Computed values

## monoclinic Pt3PdGe2Si2 in Pm
DFT (PBEsol) results
mean Pd-site bond distance (CN = 10): 2.694 Å

## monoclinic CoPd3GeSi3 in Pm
DFT (PBEsol) results
mean Pd-site bond distance (CN = 10): 2.644 Å